First-principles data

DFT-r2SCAN gives hexagonal TaMnGe (P$\bar{6}$2m) a K$_0$ of 161 GPa.

DFT-r2SCAN gives a (01$\bar{1}$)-oriented surface of triclinic Fe$_7$Al$_{12}$ (P$\bar{1}$) an E$_{surf}$ of 1.73 J/m2.

DFT-r2SCAN gives a (001)-oriented surface of monoclinic Sc$_2$GeTe$_4$ (C2/m) an E$_{surf}$ of 0.25 J/m2.

DFT-r2SCAN predicts that cubic AcB$_6$ (Pm$\bar{3}$m) has an E$_{form}$ of -0.61 eV atom⁻¹.